the reaction Co(CO)3(NO)* → Co(CO)2(NO)* + CO* on Co/Si-terminated CoSi(100) precovered with 4.3 I per nm² (1.17 nm² cell) was studied in RPBE//rev-vdW-DF2 (remark: the surface itself rearranges; an adsorbed state may be short-lived; the barrier may be far too high, as the top wasn't joined to the reactant; no saddle, as the path falls straight to the products; the reactant is unbound in this method, so this means little), where its proposed-path barrier height above the adsorbed initial state equals 0.65 eV.
the Si2H6* → 2 SiH3* step on the Si-terminated NiSi2(111) surface at a precoverage of 5.2 CH2CHCH2 per nm² (surface cell area 1.15 nm²) was studied in RPBE//rev-vdW-DF2 (remark: the surface itself rearranges; the layer rearranges into a lower form than its reference; the layer has a lower arrangement that the search missed; counts from the reactant's rearranged layer; the search may have missed a lower arrangement of the layer; no saddle, and the path may rise further; the reactant is unbound in this method, so this means little), where its proposed-path barrier height above the adsorbed initial state equals 2.96 eV.
Mo(N(CH3)2)4(NH3)* → Mo(N(CH3)2)4* + NH3* on Mo/N-terminated β-Mo2N(001) was studied in rev-vdW-DF2 (remark: this method missed its lab check; the barrier may be far too high, as the path may not begin at the reactant's lowest pose; no saddle, as the path falls straight to the products; further bonds break past the saddle), where its proposed-path barrier height above the adsorbed initial state equals 0.28 eV.
cyclo[C(CH3)(SiI)CHCHCHCH]* → cyclo[C(CH3)(Si)CHCHCHCH]* + I* on the Si-terminated HfSi(210) surface (b < c < a setting) was studied in optB88-vdW//rev-vdW-DF2 (remark: the same calculation in rev-vdW-DF2 missed its lab check; no saddle, as the path falls straight to the products), where its proposed-path barrier height above the adsorbed initial state equals 0.24 eV.
*Si3H8 decomposition to *SiH3SiH2 + *SiH3 over the Si-terminated (10-12) facet of TaSi2 already covered by 15.7 F adatoms per nm² (surface cell area 1.53 nm²) was studied in RPBE//rev-vdW-DF2 (remark: the surface itself rearranges; the layer rearranges into a lower form than its reference; an adsorbed state may be short-lived; it may split as it lands; the layer has a lower arrangement that the search missed; counts from the reactant's rearranged layer; the search may have missed a lower arrangement of the layer; may include a further rebuilding of the surface; no saddle, and the path may rise further; the reactant is unbound in this method, so this means little), where its proposed-path barrier height above the adsorbed initial state equals 2.21 eV.
Within rev-vdW-DF2, the reaction MoCp2Cl2* → MoCpCl2* + (Cp)* on Mo(110) precovered with 9.1 CO per nm² (1.75 nm² cell) (remark: this method missed its lab check on clean surfaces' barriers; an adsorbed state may be short-lived; the barrier may be far too high, as the path may not begin at the reactant's lowest pose; no saddle, and the path may rise further) is found to have a proposed-path barrier height above the adsorbed initial state of 1.22 eV.
the reaction AlH2(Cp)* → AlH2* + (Cp)* on Al-terminated NiAl(100) was studied in r²SCAN+rVV10//rev-vdW-DF2 (remark: the same calculation in rev-vdW-DF2 missed its lab check; an adsorbate's ring lies on the surface, and has nearly left its metal; the barrier may be far too high, as the top wasn't joined to the reactant; no saddle, as the path falls straight to the products), where its proposed-path barrier height above the adsorbed initial state equals 0.48 eV.
Within rev-vdW-DF2, IrH(PF3)4(a) → Ir(PF3)4(a) + H(a) on IrAl(110)-Al/Ir (remark: this method missed its lab check; the barrier may be far too high, as the top wasn't joined to the reactant; no saddle, as the path falls straight to the products; further bonds break past the saddle) is found to have a proposed-path barrier height above the adsorbed initial state of 0.70 eV and a maximum energy along the proposed reaction path, relative to the gas-phase reactant of 0.12 eV.